First-principles data

- melt-quenched amorphous InGaZnO4 (quench rate 3 K/ps), O atom (bonded to 1 In, 1 Ga and 1 Zn at 1.80 to 2.10 Å), defect-free quenched configuration #7: r²SCAN with semicore states (remark: such values missed their lab check; a learned potential made the glass) oxygen-17 quadrupolar coupling C_Q 5.62 MHz